1. cubic SZn, complex formed by a sulfur-site vacancy and substitutional silver on the zinc site, charge -1, atom: Ag with 3 Zn at 2.66 Å and 3 S at 2.75 Å, part of the defect: r²SCAN ground-state Bader charge of Ag 0.04 e